Task: estimate the DFT-PBE result for Ni5Ag2 in C2/m.
Answer: shortest interatomic distance d_min 2.418 Å

Task: estimate the DFT-PBE result for a (010) slab of TiNb2CN2 in Imm2, #44 (8.7 Å film).
Answer: density of electronic states g(E) within roughly 0.2 eV on either side of the Fermi level 0.447 states/eV per atom

Q: What does DFT-PBE give for In5P4As in R3m, #160?
A: The a-axis lattice constant is 4.246 Å, the lattice parameter c is 52.01 Å, the ρ is 4.743 g/cm3, the mean nearest-neighbour (NN) spacing is 2.588 Å and the shortest interatomic distance d_min is 2.579 Å.

Task: estimate the SCAN result for germanium at the phosphorus position (GeP) in In4PN3 in P-43m, #215 (1 in 4) (remark: doubtful: it includes the strain energy of another functional's geometry).
Answer: substitutional energy 2.37 eV

Task: estimate the hybrid DFT (HSE06) result for a (11-20) slab of silicon-XII (16.4 Å film, hydrogen-capped).
Answer: EA 3.85 eV

Q: What does DFT-PBE give for lithium at the nickel position (LiNi) (site 1 of 3) in FeNi5O6 in C2/m, #12 (1 in 10) (remark: not the ground state; doubtful)?
A: The density of electronic states g(E) within roughly 0.4 eV on either side of the Fermi level is 0.556 states/eV per atom, the spin polarisation of the electronic states near the Fermi level is -32.44 % and the net μ_spin per cell is 26.21 Bohr magnetons.

Task: estimate the DFT (r2SCAN) result for a neutral O vacancy (next to 1 Sn) in Ba3ZrSnO7 in I4mm (24-atom cell, from the pure elements) (remark: doubtful: it includes the strain energy of another functional's geometry).
Answer: formation enthalpy 4.93 eV

Q: What does PBE+D3(BJ) give for a two-dimensional (2D) nanosheet of Sn4S3Se5 in Pm, #6 (1 layer) (remark: doubtful)?
A: The IP is 6.02 eV.